Computed values

- water-induced splitting of the Si–N linkage of SiF₃-N(SiH₃)₂ (a molecular model of silicon nitride) in aqueous media, no further explicit solvent waters, etchant at 1 M, associative pathway: ωB97M-V/C-PCM//B3LYP-D4 (remark: this method missed its lab check) reactant-complex free energy at 25 °C, referenced to the free reactants 16.4 kJ mol⁻¹, free energy of the Si–O bond-forming transition state TS1 relative to the isolated reactants at 25 °C 23.4 kJ mol⁻¹, free energy of intermediate 1 (adduct) at 25 °C with respect to the separated reactants 24.7 kJ mol⁻¹, free energy of the hydrogen-transfer transition state TS2 with respect to the isolated reactants at 25 °C 115.1 kJ mol⁻¹, Gibbs free energy change from the separated reactants to the second intermediate, an adduct, at 25 °C 1.8 kJ mol⁻¹, ΔG‡ for Si-N bond cleavage via TS3 measured from the separated reactants at 25 °C 5.1 kJ mol⁻¹
- a Si vacancy near the interface of ZrO2/SiO2 on Si(001), 7.2 Å into the Si from interface 1, the upper (001) face of Si against SiO2, at a site bonded to 4 Si: HSE06 hybrid DFT (remark: one site in one model; the defect moves or rebonds away from this site; not converged with the cell's size; this method missed its lab check; includes rebonding) vertical charge transition level above the Si VBM (charge -2 → -1) 0.67 eV, E_relax after vertical transition (-2 → -1) 0.27 eV, configuration coordinate displacement ΔQ for the -1/-2 transition 3.9 amu^½ Å
- V2AlC (P63/mmc), interstitial Pt: RPBE on r²SCAN geometries (remark: not checked against measurements) heat of solution of Pt from bulk platinum 1.55 eV
- 4H-SiC, fluorine–fluorine complex (F(C)–Fᵢ), C_k site, net magnetic moment 0 μB when the charge is +2 and 1 μB when it is +1: DD-r²SCAN (remark: such values missed their lab check) luminescence band width at 0 K for capture of an electron by the defect with charge +2 0.28 eV, luminescence band width at 0 K for capture of a hole by the defect with charge +1 0.29 eV
- perovskite SrTiO3 with 4 Bi for Sr and 4 Sc for Ti in 8 formula units, one quasi-random cell, stress-free, space group Cc, pseudocubic axes a ≤ b ≤ c: r²SCAN+rVV10 (remark: not checked against measurements; omits the quantum motion that keeps real SrTiO3 non-polar; includes local shifts around the defects) mean Ti polar displacement ⟨ua⟩ 0.019 Å, average Ti polar off-centering along b 0.154 Å, average Ti polar off-centering along c 0.154 Å
- Zn₂SnO₄ (P₄₁₂₂), with 12.5% of Zn replaced by Mo (3.1 × 10^21 cm^-3), periodic neutral impurity centers, 6 O in the first coordination shell, pristine r2SCAN lattice vectors, non-SOC calculation: TASK on r²SCAN geometries (remark: not checked against measurements; the valence band edge is ill-defined) Mo d-band center (minority spin, in the conduction band) relative to the valence band maximum 5.43 eV, minimum energy of the minority-spin Mo d band within the conduction band, measured from the valence-band edge 4.86 eV, E_top of the minority-spin Mo d conduction-band level − E_VBM 5.91 eV, occupancy f of the Mo-d level in the CB (minority spin) 0.0 %, Mo-projected weight of the minority-spin Mo d level within the conduction band 68 %
- hydroxylated α-cristobalite SiO₂(101) (single silanols, 4.9 OH/nm²), band of the O-H stretch of hydrogen-bonded OH bonded to Si (the higher in wavenumber of 2 such; one mode per cell) at the reacting site after the step O-MoCl4* + H2O → O-MoCl3(OH)* + HCl (earlier: MoCl5 binds at O-H and loses Cl as HCl), simulation cell of 1.6 nm²: rev-vdW-DF2 (remark: such values missed their lab check in r2SCAN+rVV10; the product may have lower forms) harmonic frequency 3491 cm⁻¹
- Ge₄Se₃S (P-1, triclinic), silicon-on-selenium substitution (SiSe), ordered alloy, Wyckoff position 2i, coordinated by 3 Ge at an average distance of 2.57 Å: DD-RSH-CAM (remark: a charge may not be stable) E_ZPL (electron capture, initial charge -1) 0.79 eV, dFC (electron capture, initial charge state -1) 0.53 eV, mean phonon energy of the q → q − 1 electron-capture transition with q = -1 11 meV, lower bound on the Huang–Rhys factor S for electron capture in charge state -1 47.1, classical ΔEb for nonradiative electron capture at charge -1 0.03 eV
- amorphous In-Ga-Zn oxide (In:Ga:Zn = 1:1:2), O atom (bonded to 3 In and 1 Zn at 2.03 to 2.39 Å), defect-free, quenched sample 8: r²SCAN with semicore states (remark: such values missed their lab check; a learned potential made the glass) C_Q (e²qQ/h) of ¹⁷O 1.99 MHz
- TaN (P-6m2, hexagonal), Pᵢ migration, in its equilibrium configuration P kicks out a host N atom and occupies its site: r²SCAN+rVV10 on rescaled r²SCAN geometries (remark: not checked against measurements; the small cell strains the interstitial, raising its energy; the small cell strains the saddle, raising its energy; a lower path may have been missed) migration energy for three-dimensional diffusion excluding zero-point energy 5.77 eV, energy barrier to diffusion in 3D with zero-point vibrational energy from r2SCAN 5.75 eV
- diffusion of the pair of substitutional Cl and a vacancy on Si sites along the coincidence interface of tetragonal MoSi2(110) with Ta-terminated WC-type TaN(0001), matched at 4:9 surface cells, rotated by 0.1°, TaN strained by 2.8% and 2.5%: RPBE (remark: the same calculation in r2SCAN missed its lab check; an idealized interface; may depend on the cell's width) migration activation energy Ea,m parallel to [-111] 2.67 eV, Ea for in-plane migration perpendicular to [-111] 2.67 eV, minimum migration barrier over directions, relative to the bulk value 1.30 eV, migration barrier in the easiest direction minus the bulk's, plus the segregation energy -0.67 eV
- amorphous mixed oxide of indium, gallium and zinc in the atomic proportions 3:2:1, H atom (neighbours Ga at 1.57 Å (which has 3 O), Zn at 1.77 Å (4 O); nearest O at 2.52 and 2.57 Å) at an O vacancy holding one H (charge -1; as H on metal; the missing O was bonded to 1 In, 1 Ga and 2 Zn; nearest metals Ga at 1.8 Å, Zn at 2.1 Å, In at 2.4 Å, Zn at 2.7 Å and Ga at 3.2 Å): LAK on r²SCAN geometries (remark: such values missed their lab check, which had only other elements; a learned potential made the glass; it may ionize in a larger cell; metals trap two of the electrons, and in HSE06 such forms are almost never as stable as charge +1) C_Q(²H) 0.106 MHz, EFG asymmetry parameter η 0.03
- β-Ga2O3 (C2/m), Mg on Ga's site next to S on O's site, charge 0, spin 1/2, on the O site with 3 Ga at a mean 1.91 Å and the Ga site with 6 O at a mean 2.00 Å, about C1 symmetry, nucleus: Ga with 4 O at 1.82 to 1.88 Å, 2.89 Å from the atom with the most spin: DD-PBE0 on HSE06 geometries (remark: this charge is never the stable one; the isotropic part lacks core polarization) ⁶⁹Ga isotropic hyperfine coupling -36.7 MHz, axial hyperfine coupling constant b of ⁶⁹Ga (with A∥ = a + 2b) -0.95 MHz
- clean monoclinic HfO₂(-111) surface, band of the antisymmetric Mo-Cl stretch of Cl bonded to Hf and Mo (mixed with the skeletal bend at Mo bonded to four Cl and two O; one mode per cell) at the reacting site after the step MoCl5 → MoCl4* + Cl*, simulation cell of 1.3 nm²: r²SCAN+rVV10 (remark: such values missed their lab check in r2SCAN+rVV10; the product may have lower forms; less sure, as it couples to atoms that were held) harmonic frequency 314 cm⁻¹
- H-passivated Si(001)-(2×1) with +1.5% biaxial in-plane strain, neutral S atom on Si's site, surface supercell of 2.44 nm²: HSE06-D3(BJ)//r²SCAN+rVV10 (remark: r2SCAN+rVV10 missed its lab check; its electronic state is in doubt; may include the trapping of the dopant's carrier) segregation energy to the 4th atomic layer from the 9th, under a dimer row (negative = energetically favored) -0.11 eV, segregation energy from the ninth to the sixth atomic layer, negative if favourable -0.06 eV, segregation energy from the 9th atomic layer to the surface layer, with the displaced H of that site given off as ½ H₂, negative if favorable -1.38 eV
- HCOO on the Ru(10-15) surface at a 2,3-dimethyl-1,3-butadiene precoverage of 1.2 molecules nm⁻², 1.69 nm² cell, dmbd: 2,3-dimethylbutadiene: RPBE//rev-vdW-DF2 (remark: the same calculation in rev-vdW-DF2 missed its lab check on clean surfaces) ΔE_form with H₂O, CH₄ and H₂ gases as the energy reference 0.84 eV
- HfZrO4 (Pc), Sr on Hf's site next to interstitial H, polar orthorhombic phase, Hf and Zr in alternate (001) planes, charge -3, atom: Hf with 1 H at 2.06 Å and 7 O at 2.10 to 2.35 Å, 2.1 Å from the defect: r2SCAN meta-GGA Hf Bader charge q (ground state) 2.59 e, defect-induced change in the Bader charge on hafnium -0.07 e
- SiO2 on Si(001), added As atom (bonded to 3 Si at 2.39 to 2.42 Å; 0.5 Å into the Si from the interface) at a Si dangling bond (backed by three Si, a model of the Pb1 centre) with As in place of the Si (charge 0; 0.5 Å into the Si from the interface) in a stack: HSE06 hybrid DFT (remark: one small model of the interface) IAO atomic charge of arsenic in the electronic ground state -0.25 e
- bare C54-TiSi2(001), Si atom (in CH3Cl2Si; bonded to C and 2 Cl, and to Si of the surface) of reacted SiMeCl3 (split into CH3Cl2Si (on Si and Ti) and Cl (on Ti)), coverage 0.64 per nm²: PBEsol ΔSCF on r²SCAN+rVV10 geometries (remark: its lab check passed, but had no case like this; the thin slab distorts; the surface is metastable, as it has a lower form; other products may be lower) binding energy of the Si 2p3/2 photoemission line (zero at the Fermi level, calibrated using one measured line) 101.64 eV, Si 2p3/2 core-level shift with respect to the substrate line 2.48 eV
- a-Ti₄₈Al₁₂C₄₀, quenched from the melt: DFT (PBEsol) (remark: some light atoms bonded to each other; a learned potential made the glass) typical nearest-neighbor distance rNN among Al atoms 2.68 Å, typical nearest-neighbour distance from Al to C 2.05 Å, typical nearest-neighbour distance from Al to Ti 2.65 Å, typical nearest-neighbor distance rNN among C atoms 2.80 Å, typical nearest-neighbour distance from C to Ti 2.05 Å, typical nearest-neighbor distance rNN among Ti atoms 2.76 Å
- amorphous In-Ga-O with In:Ga = 2:1, O atom (bonded to 2 In and 1 Ga; 1.75 Å from the defect) at interstitial H (charge -1; as a hydroxyl; nearest metals In at 2.5 Å, In at 2.7 Å, In at 2.7 Å, In at 2.7 Å and In at 2.8 Å): r2SCAN meta-GGA (remark: such values missed their lab check; a learned potential made the glass; metals trap two of the electrons, and in HSE06 such forms are almost never as stable as charge +1; includes a lasting rearrangement of the glass) C_Q (e²qQ/h) of ¹⁷O 4.33 MHz, EFG asymmetry parameter η 0.18
- decomposition of HCOOH* to HCOO* + H* over Ir(211) in the presence of coadsorbed cyclopentadienyl (Cp) at 1.6 nm⁻², A = 1.82 nm²: r²SCAN+rVV10//rev-vdW-DF2 (remark: the same calculation in rev-vdW-DF2 missed its lab check on clean surfaces' barriers; any barrier to entering the layer is left out) Ea,app (from the gas-phase reactant) -1.12 eV
- Si(100)-(2×1), with one H on each dimer atom, etch step H2O2(g) → H2O (near the surface, with no covalent bond to it) + O (on the site's neighbour Si and a further Si), with the surface's Si-Si parted (the first reaction of H2O2 near the Si-Si back bond of (*Si)2(*SiH)SiH; biaxially strained by -2%), 1.14 nm² cell: r²SCAN+rVV10 (remark: a structure isn't fully relaxed; its k-points omit Γ, so the gap may be too wide) computed thin-slab energy gap with the products still on the surface, taking surface states into account 0.33 eV
- amorphous mixed oxide of indium, gallium and zinc in the atomic proportions 4:2:3, O atom (bonded to 3 In and 1 Zn; 3.06 Å from the defect) at an O vacancy holding two H (charge 0; as two H on metals; the missing O was bonded to 1 In, 1 Ga and 2 Zn; nearest metals Ga at 1.6 Å, Zn at 1.9 Å, In at 2.5 Å, Zn at 2.7 Å and Zn at 3.4 Å): r2SCAN meta-GGA (remark: such values missed their lab check; a learned potential made the glass; the sign means little, as η is near 1) C_Q (e²qQ/h) of ¹⁷O 2.28 MHz, EFG asymmetry parameter η 0.96
- zircon (ZrSiO₄), tin-on-silicon substitution (SnSi): DD-RSH-CAM (-2/0) CTL above the VBM 6.49 eV, (-2/0) CTL below the CBM 1.51 eV
- clean GaN(10-10), reaction SiH2Cl2(g) → SiH2Cl* + Cl* (dissociative adsorption; SiH2Cl goes to the Ga atom and Cl to the N atom) at two top atoms that face each other across a trough (bare Ga and bare N), 1.32 nm² cell: r²SCAN+rVV10 Bader partial charge of the reacting gallium atom at the transition state 1.50 e, Bader partial charge of the reacting nitrogen atom at the transition state -1.23 e, Bader partial charge of the reacting silicon atom at the transition state 1.84 e, Bader partial charge of the reacting chlorine atom at the transition state -0.20 e
- Mg/Ge co-substituted wurtzite GaN with cation-site fractions of 4.17% Mg and 4.17% Ge, zero stress, one Ga₄₄Mg₂Ge₂N₄₈ SQS supercell, coherent switching path through the planar layered-hexagonal structure: r²SCAN+rVV10 volume per cation site at the transition state 22.17 Å3, lattice parameter ratio c/a of the transition-state structure 1.412, computed VBM–CBM gap (at the transition state) 1.8 eV
- gaseous CF3CF=CHF, name: (Z)-1,2,3,3,3-pentafluoropropene: binary-encounter-Bethe (BEB) theory on G0W0 levels//ωB97X-D3(BJ) (remark: not checked against measurements) position of the maximum in the electron ionisation cross-section 112 eV
- an extra Rh atom in borophosphosilicate glass with three B and two P to 14 Si, charge +2, mean over cells' lowest sites: r2SCAN meta-GGA (remark: the glass is a bond-switching model) Bader charge of Rh 1.31 e, net magnetic moment (spin) 3 Bohr magnetons
- β-Si3N4(0001) with 6.0 NH2 and 6.0 NH per nm², band of the bend of NH bonded to two B and Si (mixed with the bend of NH bonded to two Si; the lower in wavenumber of 2 such; one mode per cell) at the reacting site after the step N-H* + B2H6 → N-B2H5* + H2, 1.5 nm² cell: r²SCAN+rVV10 (remark: such values missed their lab check in r2SCAN+rVV10; the product may have lower forms) harmonic frequency 1180 cm⁻¹
- reaction of Mo(PF₃)₆ gas with 18 CH₃CH₂OH gas to form solid molybdenum, 18 CH₃CHO(g), 6 PH₃(g) and 18 HF(g): optB88-vdW//rev-vdW-DF2 (remark: this method missed its lab check, putting depositions too far uphill) reaction Gibbs energy at 400 °C with all gaseous species at partial pressures of 1 bar -0.43 eV
- a-InGaZnO₄ (6.9 OH/nm²), band of the O-H stretch of OH bonded to Ga and Mo (one mode per cell) at the reacting site before the step O-MoO2Cl* + H2O → O-MoO2(OH)* + HCl (earlier: MoO2Cl2 binds at O-H and loses Cl as HCl), simulation cell of 1.2 nm²: r²SCAN+rVV10 (remark: not checked against measurements; one small patch, and a learned potential made the glass) out-of-plane IR intensity per cell 18 km/mol